First-principles data

Within r2SCAN+rVV10, amorphous Si62Ca38 oxide (remark: a learned potential made the glass) is found to have a mean Z*_Ca of 2.35 e, a mean Z*_O of -1.73 e and a mean Z*_Si of 3.08 e.

Within r2SCAN with HSE06's shift, amorphous Sb50Te50 (remark: a learned potential made the glass) is found to have a n (λ = 1550 nm) of 5.247.

Within r2SCAN+rVV10, a-Al0.45Si0.3Y0.25O1.65 (remark: a learned potential made the glass) is found to have a harmonic heat capacity at 500 K of 0.795 J g⁻¹ K⁻¹ and a harmonic heat capacity at 600 K of 0.836 J g⁻¹ K⁻¹.

Within r2SCAN, amorphous Si28Se72 (remark: a learned potential made the glass) is found to have a static relative permittivity ε_r of 6.069.

amorphous Ge16Se75Te9 was studied in r2SCAN+rVV10 (remark: a learned potential made the glass), where its ε_∞ equals 7.66 and its total static dielectric constant equals 10.8.

Within r2SCAN with HSE06's shift, a-Ge0.31Sb0.3Se0.34S0.05 (remark: a learned potential made the glass) is found to have a n (λ = 1550 nm) of 4.193.

An aluminum-for-titanium substitution in a-Sr–Ti–O (20 at.% Sr, 20 at.% Ti and 60 at.% O) was studied in HSE06 (remark: this method missed its lab check; a learned potential made the glass), where its standard deviation over sites of the vertical charge transition level above the VBM, charge 0 to -1 equals 0.35 eV.

amorphous N50Si50 at 2.854 g/cm³ was studied in r2SCAN+rVV10 (remark: a learned potential made the glass), where its ε_∞ equals 6.12 and its total static dielectric constant equals 11.0.

amorphous Si95Al5 oxynitride with 24% N was studied in r2SCAN with HSE06's shift (remark: a learned potential made the glass), where its theoretical optical band gap (Tauc) equals 5.598 eV and its n (λ = 633 nm) equals 1.611.

Within r2SCAN+rVV10, amorphous C81H19 at 2.482 g/cm³ (remark: a learned potential made the glass) is found to have a hydrostatic pressure of 7.2 GPa.

amorphous Zr0.73Si0.27 alloy was studied in r2SCAN (remark: a learned potential made the glass), where its harmonic heat capacity at 100 K equals 0.202 J g⁻¹ K⁻¹, its harmonic heat capacity at 150 K equals 0.257 J g⁻¹ K⁻¹, its harmonic heat capacity at 200 K equals 0.286 J g⁻¹ K⁻¹, its harmonic heat capacity at 250 K equals 0.302 J g⁻¹ K⁻¹, its harmonic heat capacity at room temperature equals 0.311 J g⁻¹ K⁻¹ and its harmonic heat capacity at 400 K equals 0.322 J g⁻¹ K⁻¹.

amorphous Ta60La23Al17 oxide was studied in r2SCAN+rVV10 (remark: a learned potential made the glass; this method failed its lab check; its conductivities tend to be low), where its Allen-Feldman thermal conductivity at room temperature equals 0.686 W m-1 K-1 and its thermal diffusivity at room temperature equals 0.306 mm²/s.

Within r2SCAN+rVV10, a-Ge0.28Sb0.16Te0.29Se0.27 (remark: a learned potential made the glass) is found to have a mean Z*_Ge of 2.24 e, a mean Z*_Sb of 2.76 e, a mean Z*_Se of -2.10 e and a mean Z*_Te of -1.67 e.

a-Hf0.74Al0.19Si0.07O1.91 was studied in r2SCAN+rVV10 (remark: a learned potential made the glass; this method failed its lab check; its conductivities tend to be low), where its thermal conductivity (Allen-Feldman, 100 K) equals 0.383 W m-1 K-1, its thermal conductivity (Allen-Feldman, 150 K) equals 0.540 W m-1 K-1, its thermal conductivity (Allen-Feldman, 200 K) equals 0.664 W m-1 K-1, its thermal conductivity (Allen-Feldman, 250 K) equals 0.757 W m-1 K-1, its thermal conductivity (Allen-Feldman, 400 K) equals 0.912 W m-1 K-1 and its thermal conductivity (Allen-Feldman, 500 K) equals 0.961 W m-1 K-1.

a-Ti0.64Si0.36O2 was studied in r2SCAN+rVV10 (remark: a learned potential made the glass; this method failed its lab check; its conductivities tend to be low), where its Allen-Feldman thermal conductivity at room temperature equals 1.00 W m-1 K-1 and its thermal diffusivity at room temperature equals 0.449 mm²/s.

amorphous Si37Ta34Hf29 oxide was studied in r2SCAN+rVV10 (remark: a learned potential made the glass; this method failed its lab check; its conductivities tend to be low), where its thermal conductivity (Allen-Feldman, 600 K) equals 0.691 W m-1 K-1.